CoNiSi4 [No. 123], (001)-oriented surface, slab: large by BEEF-vdW, on RPBE's structures → N adsorption energy (BEEF-vdW) -0.31 eV
Sr2Ni3 [No. 166], (0001)-oriented surface by BEEF-vdW, on RPBE's structures → N adsorption energy (BEEF-vdW) 0.03 eV
Fe2RuRh [No. 225], (110)-oriented surface, slab: large by BEEF-vdW, on RPBE's structures → N adsorption energy (BEEF-vdW) -0.76 eV, O adsorption energy (BEEF-vdW) -0.65 eV, ΔE_N* − ΔE_O* from BEEF-vdW -0.11 eV
YOs2B2 [Fddd], (111) surface by BEEF-vdW, on RPBE's structures → N adsorption energy (BEEF-vdW) -1.07 eV